First-principles data

TaVPd (P4/nmm) by r²SCAN => absorption of a small sphere in water (400 to 700 nm) 11 μm²/μm³, absorption of a small sphere in water (700 to 1350 nm) 4.0 μm²/μm³
La2RhPd (Amm2) by r²SCAN => absorption of a small sphere in water (400 to 700 nm) 15 μm²/μm³, absorption of a small sphere in water (700 to 1350 nm) 5.4 μm²/μm³
Ba3Zn4Si4 (#71) by r²SCAN => absorption of a small sphere in water (400 to 700 nm) 13 μm²/μm³, absorption of a small sphere in water (700 to 1350 nm) 5.5 μm²/μm³
Th2Cu (#140) by r²SCAN => absorption of a small sphere in water (400 to 700 nm) 9.5 μm²/μm³, absorption of a small sphere in water (700 to 1350 nm) 2.3 μm²/μm³